First-principles data

Task: estimate the r2SCAN+SOC result for HfTiNbN₃ (112̄0) (#156) (9.3-Å-thick slab) (remark: doubtful: it includes the strain energy of another functional's geometry).
Answer: surface energy 2.54 J/m²